Computed values

crystal & symmetry & case & functional & remark & result \\
\hline
Mo2W2ZrC5 & P3m1, no. 156 & - & WC & - & density of states within about 0.2 eV of the Fermi level 0.386 states/eV per atom \\
Ca3RhC4 & C2/m & - & GGA-PBEsol & - & density of states within about 0.2 eV of the Fermi level 0.213 states/eV per atom; shear modulus (Hill average) 32.03 GPa; Young's modulus (Hill average) 83.81 GPa; Poisson's ratio (Hill average) 0.308; longitudinal speed of sound in a polycrystal 5.663 km/s; transverse speed of sound in a polycrystal 2.982 km/s \\
SnRhIrTi & I-4m2, no. 119 & - & HISS & doubtful: the average over energy may be far from the value at the Fermi level itself, and can even change the other way & density of states within about 0.2 eV of the Fermi level 0.075 states/eV per atom \\
Pd2ReTi3 & P4/mmm, no. 123 & on the lattice of Ti3ReNi2 & HISS & - & density of states within about 0.2 eV of the Fermi level 0.620 states/eV per atom \\
Co4Mn3Ge & I4/mmm, no. 139 & - & GGA-PBEsol & - & density of states within about 0.2 eV of the Fermi level 0.583 states/eV per atom; spin polarisation near the Fermi level 98.25 %; shear modulus (Hill average) 109.7 GPa; Young's modulus (Hill average) 283.7 GPa; elastic constant C11 399.3 GPa; elastic constant C12 103.0 GPa \\
Na2CuAsTe4 & I-42m & - & r²SCAN & - & density of states within about 0.2 eV of the Fermi level 0.492 states/eV per atom \\
Zr2TiAu & P4/mmm & +0.8% biaxial strain in the (100) plane & HSE & - & density of states within about 0.2 eV of the Fermi level 0.624 states/eV per atom; energy relative to the unstrained cell 1.657 meV/atom; mean in-plane stress, positive in tension 1.567 GPa \\
AlPtV6 & Pm-3, no. 200 & - & AM05 & - & density of states within about 0.2 eV of the Fermi level 1.401 states/eV per atom \\
ZnY3N & Pmmm & - & r²SCAN & - & density of states within about 0.2 eV of the Fermi level 0.629 states/eV per atom; Drude plasma energy (mean over directions) 2.980 eV; resistivity times mean free path, ρλ (mean over directions) 21.25 10⁻¹⁶ Ω m² \\
Mn2SiMoC4 & P3m1, no. 156 & - & LAK & - & density of states within about 0.2 eV of the Fermi level 0.237 states/eV per atom; spin polarisation near the Fermi level 67.96 %; largest spin moment on one atom 3.107 μB \\
Al4CuRh5 & P4/mmm, no. 123 & - & DFT-LDA & - & density of states within about 0.2 eV of the Fermi level 0.304 states/eV per atom \\
Sn2CdCuSb4 & I-4, no. 82 & - & rev-vdW-DF2 & - & density of states within about 0.2 eV of the Fermi level 0.428 states/eV per atom \\